formula  symmetry  case  functional  remark  result  expt.
Tl2NbBr2I4  I4/mmm  on the lattice of Cs2NbBr2I4  DFT (r2SCAN)  -  average DOS within approximately ±0.2 eV of the Fermi level 1.006 states/eV per atom  -
Fe3PtCo4  P4/mmm  -  AM05  doubtful: it includes the strain energy of another functional's geometry  E_form 0.00 eV atom⁻¹  -
C8H2F4O4  C2/m, monoclinic  -  SevenNet-0+D3(BJ) (machine-learned potential)  doubtful: it relaxed to a cell whose proportions differ from the given one's by over 8%  E_form -0.85 eV atom⁻¹  -
intermetallic Ni2Cu2InSn  P-6m2, hexagonal  -  DFT (PBEsol)  -  bulk modulus B_0 143 GPa  -
ZrNbPd12Sb2  I4/mmm  +1.6% uniaxial strain along [100], other dimensions held  DFT (PBEsol)  -  average DOS within approximately ±0.4 eV of the Fermi level 0.499 states/eV per atom; E_strain 2.979 meV/atom; applied uniaxial stress (σ > 0 for tension) 3.772 GPa  -
InB6N4As3  Imm2, orthorhombic  -  PET-OMat-S (machine-learned potential)  -  bulk modulus B_0 181 GPa  -
lithium bismuth oxide LiBi3O8  C2/m, monoclinic  -  SCAN  doubtful: it includes the strain energy of another functional's geometry  E_form -0.78 eV atom⁻¹  -
ordered Hg0.25Zn0.75Se0.75Te0.25  P3m1, trigonal  -  PET-OMat-S (machine-learned potential)  -  average volume per atom 26.7 A^3/atom  -
ZnAu2SiSe4  Pmn21, orthorhombic  -1% uniaxial strain along [001]  DFT (r2SCAN)  -  distance from zinc to the furthest atom in its first coordination sphere 2.958 Å  -
CrWSi4C6  P3m1, trigonal  -  SevenNet-0 (machine-learned potential)  without LO-TO splitting  top zone-centre optical mode 824 cm⁻¹  -
cesium sodium gallium bromide Cs2NaGaBr6  Fm-3m, cubic  on the lattice of Cs2NaInBr6  BEEF-vdW  -  Poisson's ratio ν_H in the Hill approximation 0.242; aggregate compressional wave velocity V_P 2.418 km s⁻¹; isotropic aggregate V_S 1.411 km s⁻¹; Debye temperature (elastic) 139.1 K  -
2H-AlAgO2  -  -  hybrid DFT (HSE06)  -  theoretical minimum direct energy gap 4.205 eV; median photon energy of the optical transitions 6.880 eV  -
intermetallic Mn4FePtPd4  P4mm, tetragonal  -  HISS  not the ground state  average volume per atom 15.4 A^3/atom  -
Fe3Ir13  Amm2  -  TM  -  magnetic moment 0.54 μB/atom  -
plutonium antimonide PuSb  P4/mmm, tetragonal  -  PBEsol+SOC  -  average DOS within approximately ±0.2 eV of the Fermi level 2.468 states/eV per atom; maximum local spin moment 5.073 Bohr magnetons; maximum absolute local orbital moment 2.136 Bohr magnetons; total energy with respect to the Pm-3m structure -0.35 meV/atom  PuSb (Fm-3m): ordered moment 0.63 μB (for Pu)
intermetallic W2RuPt9  P4/mmm, tetragonal  -  PET-OMat-S (machine-learned potential)  without LO-TO splitting  top zone-centre optical mode 169 cm⁻¹  -
cubic CaSiO3 perovskite  Pm-3m  -  HISS  -  theoretical minimum direct energy gap 8.431 eV; arithmetic mean of the Voigt and Reuss shear moduli 179.7 GPa; VRH-averaged elastic modulus E 438.0 GPa; elastic tensor component C11 416.3 GPa; elastic tensor component C12 181.3 GPa; elastic tensor component C44 239.0 GPa  -
chromium boride CrB2  R-3m, rhombohedral  +1.2% biaxial strain in the (10-10) plane  optB88-vdW  -  average DOS within approximately ±0.2 eV of the Fermi level 0.430 states/eV per atom  -
ScAsO3  R3m, rhombohedral  -  DFT (LDA)  -  E_form -2.63 eV atom⁻¹  -
orthorhombic TiCaO3  Pnma, orthorhombic  -  hybrid DFT (HSE06)  -  theoretical minimum direct energy gap 3.967 eV  smallest direct gap 3.5 eV (orthorhombic perovskite, Gamma-Gamma, approximate)
Ga4Al4TeSe7  P3m1  -  HSE06+D3(BJ)  -  theoretical VBM–CBM gap 1.38 eV  -
Pb6SSeTe4  Cm, monoclinic  -1% biaxial strain in the (100) plane  r²SCAN+rVV10  -  average volume per atom 31.4 A^3/atom  -
intermetallic Zr2Sn2FeCo  P4212, tetragonal  -  PBEsol+SOC  -  magnetic moment 0.21 μB/atom  -
BaRuGeO6  P312  -  rSCAN  -  average DOS within approximately ±0.2 eV of the Fermi level 0.403 states/eV per atom; spin polarization near the Fermi level 99.25 %; maximum local spin moment 1.420 Bohr magnetons  -